Simulation summary

HSE06 gives Nb2Mn3Ge (R-3m) (remark: doubtful: the cell isn't fully relaxed) a bulk modulus of 136 GPa. PET-OMAD-S (machine-learned potential) predicts that LaY$_2$In$_3$Se$_6$ (C2/m) has a bulk modulus of 40 GPa. MACE-MPA-0 (machine-learned potential) predicts that In$_3$GaPSb$_3$ (R3m) has a bulk modulus of 47 GPa. PET-OMat-S (machine-learned potential) gives Ba$_4$SbAs$_3$ (P1) a bulk modulus of 29 GPa. MACE-MPA-0 (machine-learned potential) gives Hf$_2$Zr$_2$S$_3$O$_3$ (Cm) a bulk modulus of 78 GPa. PBEsol predicts that wolframite-type GaNbO$_4$ has a bulk modulus of 205 GPa. PET-OMat-S (machine-learned potential) predicts that Au$_3$Zn$_7$Cu (Cm) has a bulk modulus of 98 GPa. SevenNet-l3i5 (machine-learned potential) predicts that Rb2KTcO4 (I-4) has a bulk modulus of 25 GPa. PET-OMat-S (machine-learned potential) predicts that HfZrN$_2$ (P6$_3$/mmc) has a bulk modulus of 237 GPa. EAM (force field) gives Ti4Fe (I4/m) a bulk modulus of 118 GPa. PBEsol predicts that SrLaAgSTe2 (Cmcm) has a bulk modulus of 47 GPa. PBEsol gives SrPt$_2$In$_3$ (Cmcm) a bulk modulus of 80 GPa. PET-MAD-S 1.6 (machine-learned potential) gives Ba$_2$Zn$_7$Al (P-4m2) a bulk modulus of 43 GPa. SevenNet-0 (machine-learned potential) gives Ca$_8$PtIn$_2$ (C2/m) a bulk modulus of 24 GPa. r2SCAN predicts that Sc$_6$As$_4$TeS (C2/m) has a bulk modulus of 88 GPa. PBEsol gives Mg$_2$Zr$_2$Ti (I4/mmm) a bulk modulus of 68 GPa. PBEsol gives MgPb$_2$SnSe$_4$ (C2/m) a bulk modulus of 55 GPa. EAM (force field) gives Pt2Ag3 (P42/m) a bulk modulus of 133 GPa. HSE06 gives Pd3Tl2Se2 (R-3m) a bulk modulus of 51 GPa. PBEsol gives TaCo4Al3 (I4/mmm) a bulk modulus of 203 GPa. PET-OMat-S (machine-learned potential) predicts that Y$_3$Fe$_2$B$_2$N$_3$ (I4/mmm) has a bulk modulus of 170 GPa. r2SCAN predicts that Sc$_6$Zr$_3$SO$_2$ (C2/m) has a bulk modulus of 90 GPa. PBEsol gives CoPt$_2$Ni$_3$ (Cm) a bulk modulus of 244 GPa. r2SCAN predicts that ZrTiTaGe$_2$ (Cmmm) has a bulk modulus of 158 GPa.